Simulation summary

Within HSE06, Ag3Fe(AsO4)2 (space group C2/m) is found to have an ε$_{∞}$ of 4.14, a real part of the refractive index of 2.03, a birefringence magnitude of 0.034, a reflectance in the transparent region below the gap of 0.116 and an α$_{e}$ of 21.9 Å³ per formula unit.
Within r2SCAN, CsRb$_{2}$PdF$_{5}$ (space group P4/mbm, #127) is found to have an average vibrational frequency of the cesium atoms of 53 cm⁻¹, an average vibrational frequency of the rubidium atoms of 91 cm⁻¹, an average vibrational frequency of the palladium atoms of 188 cm⁻¹ and an average vibrational frequency of the fluorine atoms of 242 cm⁻¹.